Crystal; Space group; Method; Volume per atom [A^3/atom]
monoclinic LiCuB3N3I2; P2; r2SCAN+rVV10; 17